Within r²SCAN, BaRhAl4Si2 (barium rhodium aluminum silicide) (P4/mmm) is found to have a formation enthalpy of -0.56 eV atom⁻¹. Within r2SCAN+U, Mg6ZnCrO8 (P4/mmm) is found to have a DOS at the Fermi level of 0.060 per eV per atom. Pt3AgP (platinum silver phosphide) (C2/m) was studied in r²SCAN, where its unscreened free-electron (Drude) plasma energy equals 4.27 eV, its minimum unscreened plasma energy over polarizations equals 3.85 eV, its Q_LSP (−ε′/ε″) at 633 nm equals 0.12, its solar absorptance αs (opaque) equals 43 %, its visible light transmittance of a 10 nm film equals 30 % and its hyperbolic bandwidth equals 0.00 eV. BaFe2Nb2(PO4)6 (R3) was studied in r2SCAN+U, where its shear modulus G equals 50.2 GPa, its E equals 117 GPa, its Poisson coefficient equals 0.17, its density ρ equals 3.49 g/cm³, its hydrostatic bulk modulus equals 54.7 GPa and its universal anisotropy equals 0.72. Ca2Mg3Cu4 (C2/m) was studied in r²SCAN, where its interband imaginary permittivity ε″ at 3 eV equals 5.6 and its interband imaginary permittivity ε″ at 5 eV equals 3.4. The 121Sb Mössbauer resonance in PdPt7Bi2Sb2 (palladium platinum bismuth antimonide) (I4/mmm) was studied in r²SCAN, where its δ(Sb) relative to InSb equals 0.45 mm/s, its nuclear quadrupole coupling constant of antimony equals 8.35 mm/s, its Vzz at the Sb nucleus equals -19.0 ×10²¹ V/m² and its EFG asymmetry parameter η at the Sb site equals 0.00. RbAgPuCl5 (rubidium silver plutonium chloride) (C2/c) was studied in r2SCAN+rVV10, where its Pu atomic magnetic moment μ(Pu) equals 4.70 μ_B. Within r²SCAN, the Sc-Co-Ru-Sn compound Sc4CoRu2Sn (R-3m) is found to have an intraband plasma frequency of 2.12 eV, an rms band velocity at the Fermi level of 3.32 ×10⁵ m/s, an interconnect figure of merit ρλ of 41.0 ×10⁻¹⁶ Ω m², a minimum unscreened plasma frequency of 0.86 eV, a maximum plasma energy ħω_p of 2.52 eV and a ρλ along the most favorable axis of 29.8 ×10⁻¹⁶ Ω m². Within r²SCAN, Sr2Pd6AlSi (strontium palladium aluminum silicide) (C2/m) is found to have an electron occupation of the 4d subshell per palladium atom of 9.5, a normalized first moment of the occupied Pd 4d projected density of states about EF of -2.97 eV, an electron occupation of the 3p subshell per aluminum atom of 2.3, a normalized first moment of the occupied Al 3p projected density of states about EF of -2.65 eV, an electron occupation of the 3p subshell per silicon atom of 2.9 and a normalized first moment of the occupied Si 3p projected density of states about EF of -3.53 eV. Within r²SCAN, the Pd-Au-Ga compound Pd6AuGa2 (Fmmm) is found to have a Vzz at the Ga nucleus of -1.94 ×10²¹ V/m², an EFG asymmetry parameter η at the Ga site of 0.16, a magnitude of the Ga quadrupole coupling constant of 8.01 MHz and a highest nuclear quadrupole resonance frequency of gallium of 4.02 MHz. Within r²SCAN, CaTa3S6 (calcium tantalum sulfide) (P63/mcm) is found to have a 450 nm reflectance of 38 %, a 550 nm reflectance of 30 %, a 633 nm reflectance of 30 % and a 650 nm reflectance of 29 %. FeAuF6 (iron gold fluoride) (R-3) was studied in r2SCAN+U, where its calculated E_gap equals 1.30 eV. Within r²SCAN, the Sc-Mg-Zn compound ScMg2Zn6 (P6/mmm) is found to have an average Sc Bader charge of 1.48 e, an average Mg Bader charge of 1.57 e and an average Zn Bader charge of -0.77 e. LiLa4RhO8 (Cmmm) was studied in r²SCAN, where its average Li Bader charge equals 0.91 e, its average La Bader charge equals 2.11 e, its average Rh Bader charge equals 1.09 e and its average O Bader charge equals -1.30 e. Within r²SCAN, the Y-Mg-Pt compound YMg4Pt (Pmma) is found to have a shear modulus G of 31.0 GPa, an E of 78.8 GPa, a Poisson coefficient of 0.27, a density ρ of 4.72 g/cm³, a hydrostatic bulk modulus of 56.7 GPa and a universal anisotropy of 1.3. Within r²SCAN, the Ba-Mg-Zn compound Ba2MgZn (P4/mmm) is found to have a Vzz at the Ba nucleus of -0.34 ×10²¹ V/m², an EFG asymmetry parameter η at the Ba site of 0.89, a magnitude of the Ba quadrupole coupling constant of 1.91 MHz, a highest nuclear quadrupole resonance frequency of barium of 1.07 MHz, a Vzz at the Mg nucleus of -0.24 ×10²¹ V/m² and an EFG asymmetry parameter η at the Mg site of 0.00. the Fe-Rh-Pt compound Fe3Rh2Pt (P4/mmm) was studied in r²SCAN, where its magnitude of the Fe spin magnetic moment with spin-orbit coupling equals 3.34 μ_B. the Zr-V-W compound ZrV14W (Cmmm) was studied in r²SCAN, where its mean Bader atomic volume of zirconium equals 15.1 Å³, its mean Bader atomic volume of vanadium equals 13.7 Å³ and its mean Bader atomic volume of tungsten equals 22.9 Å³. the Sr-Au-In-Ga compound Sr2Au4In2Ga (I4/mmm) was studied in r²SCAN, where its PDOS(EF) of strontium 4d orbitals per eV per atom of Sr equals 0.37, its PDOS(EF) of gold 5d orbitals per eV per atom of Au equals 0.056, its PDOS(EF) of indium 5s orbitals per eV per atom of In equals 0.074, its PDOS(EF) of indium 5p orbitals per eV per atom of In equals 0.48, its PDOS(EF) of gallium 4s orbitals per eV per atom of Ga equals 0.062 and its PDOS(EF) of gallium 4p orbitals per eV per atom of Ga equals 0.29. The 99Ru Mössbauer resonance in La-Ru-Zn compound La4RuZn2 (C2/m) was studied in r²SCAN, where its isomer shift (IS) at the Ru site relative to Ru metal equals 0.25 mm/s, its nuclear quadrupole coupling constant of ruthenium equals 1.02 mm/s, its Vzz at the Ru nucleus equals 13.2 ×10²¹ V/m² and its EFG asymmetry parameter η at the Ru site equals 0.71. Within r2SCAN+rVV10, BaSn5Te6 (barium tin telluride) (C2/m) is found to have a C46 of 24.8 GPa. Na2CaPuBr8 (sodium calcium plutonium bromide) (P2/m) was studied in r2SCAN+rVV10, where its VB effective density of states at 300 K equals 4.5e+20 per cm³, its energy separation to the next valence band of the same spin equals 0.17 eV and its energy separation between the spin-up and spin-down valence-band maxima equals 0.02 eV. the Sr-Zn-In-Ga compound Sr2ZnIn4Ga3 (P-4m2) was studied in r²SCAN, where its ρλ along the worst axis equals 61.1 ×10⁻¹⁶ Ω m². Within r2SCAN+U, CsCoHP3O10 (C2) is found to have a hole effective mass along a of 2.5 m_0 and a b-axis hole effective mass of 2.7 m_0.